{"compound": "diamond-cubic Ge", "space_group": "Fd3̄m", "system": "substitutional tungsten, neutral charge state, spin magnetic moment 2 μB", "method": "HSE06", "remark": "from a small supercell, whose images affect the defect strongly", "distance from W to Ge (the 4 nearest Ge) [Å]": 2.48, "stretching force constant between W and Ge (the 4 nearest Ge) [eV/Å²]": 9.9}